Calculated properties

optB88-vdW//rev-vdW-DF2 gives CH2OH on Ru(0001) with 1.3 cod nm⁻² preadsorbed (1.59 nm² cell, cod: 1,5-cyclooctadiene) (remark: the same calculation in rev-vdW-DF2 missed its lab check on clean surfaces; the clean surface's cell may differ in width) a change in adsorption energy from the clean surface (positive if weaker) of 0.17 eV. RPBE//rev-vdW-DF2 gives adsorbed CH3CH2O on Mo(110) (cyclopentadienyl precoverage 2.3 nm⁻²) (1.75 nm² cell) (remark: the same calculation in rev-vdW-DF2 missed its lab check on clean surfaces; the clean surface's cell may differ in width) a change in adsorption energy from the clean surface (positive if weaker) of 0.47 eV. optB88-vdW//rev-vdW-DF2 predicts that O2 on the (211) surface of rhodium precovered with 2.8 CH2CHCH2 species per nm² (1.07 nm² cell) (remark: the same calculation in rev-vdW-DF2 missed its lab check on clean surfaces; an adsorbed state may be short-lived; it may split as it lands) has a change in adsorption energy from the clean surface (positive if weaker) of 0.24 eV. RPBE//rev-vdW-DF2 predicts that SiHI2 adsorbed on Co/Si-terminated CoSi(100) precovered with 2.6 acac per nm² (1.56 nm² cell, acac: acetylacetonate) (remark: the same calculation in rev-vdW-DF2 missed its lab check on clean surfaces; the clean surface's cell may differ in width) has a change in adsorption energy from the clean surface (positive if weaker) of 1.46 eV. rev-vdW-DF2 gives BH3 on F/Ir(211) at an F precoverage of 12.8 atoms/nm² (1.09 nm² cell) (remark: this method missed its lab check on clean surfaces; the layer rearranges into a higher form than its reference, and a lower one may exist; an adsorbed state may be short-lived) a change in adsorption energy from the clean surface (positive if weaker) of 0.41 eV.